First-principles data

Formula & Space group & Method & Remark & Formation energy [eV per atom] \\
\hline
HfVSnS6 & Cm & GGA-PBEsol & doubtful: it includes the strain energy of another functional's geometry & -0.93 \\